## Te2As2Se (R-3m), sheet, 3 layers
LAK results
electron affinity: 3.9 eV

## BiAlS2 (11-20) surface (R-3m), 10.5 Å thick film
HISS results
electron affinity: 4.6 eV

## GaNbF6 (001) surface (Fm-3m), 4.5 Å thick film
LDA results
electron affinity: 4.6 eV

## V3PO7, thin film exposing the (11-20) face, ~8 Å thick, indexed on the ordered crystal's axes
PBEsol+U results
electron affinity: 3.7 eV

## BeSrAsH (11-20) surface (P3m1), 5.9 Å thick film
HSE06 results
electron affinity: 2.7 eV

## VCsCl6 (110) surface (F-43m), 14.2 Å thick film
LDA results
electron affinity: 6.3 eV

## Au2BaGeTe4 (010) surface (I222), 15.9 Å thick film
optPBE-vdW results
electron affinity: 4.8 eV

## VMnRbBr6 (11-20) surface (P312), 6.7 Å thick film
PBEsol results
electron affinity: 5.1 eV

## BaLiP (11-20) surface (P63/mmc), 9.0 Å thick film
PBEsol results
electron affinity: 2.1 eV

## Zr2La2O5Te2 (101) surface (I4/mmm), 8.1 Å thick film
PBEsol results
electron affinity: 2.1 eV

## GaAlP2 (P21/m), (001) surface, 12.9 Å film
HSE06 results
electron affinity: 3.6 eV

## Al2In3NP4 (010) surface (Cm), 3.9 Å thick film
PBEsol results
electron affinity: 3.7 eV